DFT results

clean (0001) face of α-phase Al2O3, band of the umbrella of CH3 bonded to N (2 modes per cell) at the reacting site after the step SiMe3(NMe2) → SiMe3* + NMe2*, in-plane cell area of 1.4 nm²
functional: rev-vdW-DF2
remark: such values missed their lab check in r2SCAN+rVV10; the product may have lower forms
intensity-weighted ⟨ν̃_harm⟩: 1395 cm^-1

bare β-Ga2O3(010), Cl atom (in Cl3Hf; bonded to Hf) of the adsorbed product of the step HfCl4 → HfCl3* + Cl*, coverage 0.73 per nm²
functional: r²SCAN on r²SCAN+rVV10 geometries
remark: the surface is metastable, as it has a lower form; the product may have lower forms
Q_Bader of Cl (ground state): -0.59 e
Bader charge on Cl in the core-hole state, including the charge of the hole: 0.13 e
Bader electron gain ΔN of the adsorbate in response to core ionization (overestimates the transferred charge): 0.26

ZrO2 in Pca21, In on Zr's site, in the growth that favours it most, with chemical potentials relative to the elements of -2.98 eV for In and -8.99 eV for Zr
functional: r²SCAN with HSE06 band edges + a polaron self-interaction correction
remark: not checked against measurements
formation energy E_f of the defect with charge 0 for a Fermi level at the top of the valence band: 2.02 eV

gas-phase ion-pair process e⁻ + Zr(CF3)Cl3 → ZrCl3⁺ + CF3⁻ + e⁻
functional: r²SCAN-D4//ωB97X-D3(BJ)
remark: not checked against measurements
thermodynamic threshold (T = 0 K): 8.93 eV

sublimation of 1/2 Sn2F4(s) to SnF2(g), molecules joined by long bonds, space group C2/c, 4 formula units per primitive cell
functional: r²SCAN+rVV10//rev-vdW-DF2
remark: the same calculation in rev-vdW-DF2 missed its lab check on differences between like compounds
sublimation energy excluding zero-point and thermal contributions: 185.1 kJ/mol
subl. enthalpy (298 K): 181.1 kJ/mol

aqueous cleavage of the Al-O bond of Al(OH)2(H2O)-OSi(OH)3 (a cluster model of a silicate of Al) by water (helped by NH3), reactants plus 3 explicit H2O, etchant conc. 1 M, hydrolysis route
functional: ωB97M-V/C-PCM//B3LYP-D4
remark: this method missed its lab check; the metal has fewer neighbors than in many solids, so may react far more easily than its film; the metal may hold too few waters; ωB97M-V's barriers on metals are below measured ones; forms with a further bridge, which can be much lower, were left out
overall free-energy barrier ΔG‡ (25 °C, largest climb from the reactants or any earlier minimum): 85.7 kJ/mol
decadic logarithm of the Eyring–Polanyi rate per bond in s⁻¹ at 25 °C with etchant at 1 mol dm⁻³: -2.2

polar orthorhombic (Pca21) HfO2 with C on 3.12% of the cation sites, fully relaxed, one Hf31CO64 SQS, uniform switching through the tetragonal P4_2/nmc structure
functional: PBEsol
remark: not checked against measurements; the tetragonal structure is distorted
ΔE_sw (switching barrier): 96.4 meV per formula unit
energy difference between the reversed and initial states at fixed dopant positions: 0.0 meV per formula unit
c-axis spontaneous polarization, half the polarization change on switching: 52.0 μC/cm²

bulk BaTiO3 in the tetragonal P4mm phase, at -3% biaxial strain in its (001) plane
functional: PBEsol on r²SCAN+rVV10 geometries
remark: not checked against measurements
calculated band gap: 1.89 eV

Cl substituting for Si at the coincidence interface of Si-terminated CoSi2(111) with N-terminated WC-type TaN(0001), one solute atom per 0.86 nm², matched at 7:12 surface cells, rotated by 10.9°, TaN strained by -2.2% and -2.2%
functional: PBEsol
remark: not checked against measurements; an idealized interface, with no sites tried inside the TaN; a lower structure may exist; the clean interface may be only metastable
E_seg at the most stable segregation site, relative to a substitutional site in bulk CoSi2 (negative if bound): -1.04 eV

amorphous Si2N2O surface with 1.7 NH2/nm², 3.4 OH/nm² and 3.4 NH/nm², etch step (*NH)(*O)SiF2 + H2O(g) → (*NH)SiF2(OH) + *OH (H2O breaking the Si-O back bond; once the site has reacted with 1 HF), at the Si that starts bonded to F at 1.58, F at 1.60, O at 1.62 and N at 1.68 Å, whose 1.62 Å bond breaks, 1.18 nm² cell
functional: r²SCAN+rVV10
remark: its edge-sharing tetrahedra may be unusually reactive; one patch of a glass that a learned potential made; one site of one small amorphous model; the surface is metastable, as it has a lower form
length of the newly formed Si–O bond in the product: 1.61 Å
length of the newly formed O–H bond in the product: 0.97 Å

O vacancy with one H inside, in amorphous InZnO (cation ratio In:Zn = 1:3)
functional: r2SCAN
remark: a learned potential made the glass; not checked against measurements; leaves out levels buried in the valence band; some of its traps are shallow in r2SCAN, and may ionise in a larger cell
standard deviation over sites of the occupied Kohn-Sham defect level, charge -1: 0.22 eV

amorphous mixed oxide of indium, gallium and zinc in the atomic proportions 3:1:1, O atom (bonded to 4 In; 3.32 Å from the defect) at an O vacancy holding one H (charge -1; as H on metal; the missing O was bonded to 2 In and 1 Ga; nearest metals Ga at 1.9 Å, In at 2.2 Å, In at 2.5 Å, In at 3.5 Å and In at 3.7 Å)
functional: LAK on r²SCAN geometries
remark: such values missed their lab check; a learned potential made the glass; it may ionize in a larger cell; metals trap two of the electrons, and in HSE06 such forms are almost never as stable as charge +1
C_Q (e²qQ/h) of ¹⁷O: 2.38 MHz